Simulation summary

| Compound | Symmetry | Case | Theory | Result |
|---|---|---|---|---|
| zinc-blende ZnS | - | -1% isotropic strain within the (001) plane | MACE-MPA-0 (machine-learned potential) | energy relative to the unstrained cell 0.976 meV/atom; mean in-plane stress, positive in tension -0.781 GPa |
| Li3Sb (lithium antimonide) | #225 | uniaxially strained by +1.6% along [110], zero transverse strain | PBE | energy relative to the unstrained cell 1.112 meV/atom; uniaxial stress, positive in tension 1.252 GPa |
| alpha-CaF2 | - | uniaxially strained by +1.5% along [001], zero transverse strain | PBEsol | energy relative to the unstrained cell 1.049 meV/atom; uniaxial stress, positive in tension 2.415 GPa |
| α-quartz SiO2 | P3121 | -1.2% biaxial strain in the (0001) plane | BKS (force field) | energy relative to the unstrained cell 1.088 meV/atom; mean in-plane stress, positive in tension -1.169 GPa |